At the GGA-PBEsol level, Hf3ZrO8 (Pmm2) (+0.75% biaxial strain in the (100) plane) shows a longest center-to-vertex distance in the Zr coordination polyhedron of 2.077 Å and a (100) out-of-plane strain of -0.585 %.